According to GGA-PBE, Ti3Zn2B5 in Cmcm has a compression modulus of 167 GPa.